Task: estimate the r2SCAN+U result for 2H delafossite cuprous chromite.
Answer: calculated bandgap energy 2.05 eV
Experimentally, CuCrO2 (R-3m) has a band gap of 3.2 eV.

Task: estimate the PBEsol result for KPd3Pb2 [No. 183].
Answer: calculated density 9.60 g/cm^3 and electronic density of states at the Fermi level N(EF) 0.70 per eV per atom